formula; symmetry; system; theory; remark; distance from Pb to its nearest atom (at the core, charge 0) [Å]; Löwdin charge of Pb (at the core, charge 0) [e]; distance of its best site from the core's centre (charge 0) [Å]; excess Voronoi volume of its best site in the clean core (charge 0) [%]
Ge; Fd-3m; Pb on Ge's site at the Lomer edge dislocation, Burgers vector 1/2⟨110⟩, line along ⟨110⟩, glide plane (001), core structure: 5/7 ring, one defect per 16.1 Å of line; r2SCAN; the crystal between the cell's cores is strongly sheared; 2.74; 0.17; 2.8; 22.3